- the Σ3 (77-5)/(-1 -1 11)[1-10] asymmetric tilt grain boundary in fcc Rh: DFT (PBEsol) (remark: not checked against measurements) work of separation, W_sep 4.20 J/m²
- non-crystalline Ga-Zn oxide of metal composition Ga:Zn = 5:1, O atom (neighbours Ga at 1.79 Å (which has 3 O), Ga at 1.92 Å (5 O), Ga at 2.02 Å (5 O); 3.16 Å from the defect) at an O vacancy holding one H (charge 0; as H on metal; the missing O was bonded to 2 Ga and 1 Zn; nearest metals Ga at 1.8 Å, Ga at 2.0 Å, Zn at 2.4 Å, Ga at 3.1 Å and Ga at 3.1 Å): LAK on r²SCAN geometries (remark: a learned potential made the glass; this form is never the stable one in HSE06) spin-up minus spin-down s-electron count in the atomic PAW sphere 0.005 electrons, p contribution to the atom's net spin in its projector augmented-wave (PAW) sphere 0.082 electrons
- gas-phase dissociation PH2(OtBu)⁺ → PH(OtBu)⁺ + H: ωB97M-V//ωB97X-D3(BJ) (remark: not checked against measurements) dissociation energy (T = 0 K) 2.12 eV
- bare Ru(0001), reaction [C4H10O3P]* + HfI4 → I* + [C4H10O3P]HfI3* at a full inhibitor layer of butylphosphonic acid (bound by BuPO3H2 → PC4H10O3* + ½ H2; 5.7 per nm²), less one molecule per cell,, 1.57 nm² cell, gas at 10 Pa: transition-state theory on optB88-vdW//r²SCAN+rVV10 (remark: not checked against measurements; a chelated product may be lower; from a constrained structure, not a true saddle; includes a rearrangement of the surface; the reference layer relaxed to a lower form; the top may be a constrained point on the way into the layer; with estimated vibrations) log10 of the net rate per site in s⁻¹ at 150 °C, ignoring competing reactions -10.5, log10 of the net rate per site in s⁻¹ at 250 °C, ignoring competing reactions -8.6, log10 of the net rate per site in s⁻¹ at 350 °C, ignoring competing reactions -7.4
- gaseous ZnBrI, name: bromoiodozinc: CCSD(T)//ωB97X-D3(BJ) (remark: not checked against measurements; probably a little low, as the bonds to iodine come out too short) vertical electron affinity (VEA) 0.40 eV, VDE (anion) 2.31 eV
- gaseous W(C2H4)(CO)5, name: pentacarbonyl(ethylene)tungsten: ωB97M-V//ωB97X-D3(BJ) (remark: the ion is at best metastable) C 2p weight in the excess-electron MO of the relaxed anion 61 %, O 2p weight in the excess-electron MO of the relaxed anion 25 %, C 2s weight in the excess-electron MO of the relaxed anion 6 %, fraction of the relaxed anion's excess-electron orbital outside the occupied free-atom shells 7 %, √⟨r²⟩ of the excess-electron orbital at the anion's equilibrium structure 2.5 angstrom
- a-InGaZnO (In:Ga:Zn = 5:1:6), O atom (bonded to 1 In, 1 Ga and 1 Zn; 2.95 Å from the defect) at an O vacancy (charge +2; the missing O was bonded to 2 In and 2 Zn; nearest metals In at 2.5 Å, Zn at 2.6 Å, Zn at 2.6 Å, Zn at 2.6 Å and In at 2.7 Å): LAK on r²SCAN geometries (remark: such values missed their lab check; a learned potential made the glass) ¹⁷O C_Q 4.77 MHz
- gaseous GeF2Br2⁺, doublet, cation of: dibromodifluorogermane: ωB97X-D3(BJ) zero-point vibrational energy 0.186 eV, harmonic wavenumber of the lowest-frequency vibration 110 cm⁻¹, maximum harmonic wavenumber ν̃_max 840 cm⁻¹
- CNH2* → CNH* + H* on the Mo/N-terminated β-Mo2N(001) surface: harmonic transition-state theory on rev-vdW-DF2 (remark: this method missed its lab check on barriers; the program warned about an electronic state) common logarithm of the rate constant of the back reaction in s⁻¹ per site, at 300 °C and unit coverages 1.0
- the gas-phase dissociative electron attachment e⁻ + InMe2Cl → InMe2⁻ + Cl: ωB97M-V//ωB97X-D3(BJ) (remark: not checked against measurements) thermodynamic threshold energy at 0 K 3.13 eV
- gas-phase reaction SiH3(NMe2) + H2O → SiH3(OH) + HNMe2: PBE0-D3(BJ) (remark: not checked against measurements) molar enthalpy of reaction, Δ_rH_m, at 298 K -31.1 kJ mol⁻¹, molar reaction entropy Δ_rS_m at 298 K and 1 bar 14 J/(mol K)
- SiF3N(CH3)2(ads) → N(CH3)2(ads) + SiF3(ads) on δ-Ni2Si(100) with Ni termination, axes b < a < c: harmonic transition-state theory on rev-vdW-DF2 (remark: this method missed its lab check on barriers; DFT didn't follow the whole path) base-10 logarithm of the forward reaction rate constant in s⁻¹ at 200 °C 3.1, base-10 logarithm of the forward reaction rate constant in s⁻¹ at 300 °C 4.7, base-10 logarithm of the forward reaction rate constant in s⁻¹ at 400 °C 5.8, common logarithm of the rate constant of the back reaction in s⁻¹ per site, at 300 °C and unit coverages 3.4, base-10 logarithm of the reactive sticking coefficient at 300 °C -4.3